First-principles data

1. Si vacancy with added 4 H near the interface of pseudomorphic Si0.75Ge0.25 on Si(001), 3.4 Å into the Si from interface 1: r2SCAN meta-GGA (remark: one site in one model; a nearby site is lower; a lower state of another sort isn't counted; not checked against measurements) binding energy (positive if bound) relative to 4 separate atoms of interstitial H 6.8 Å into the Si (Fermi level at the VBM of Si0.75Ge0.25) 8.20 eV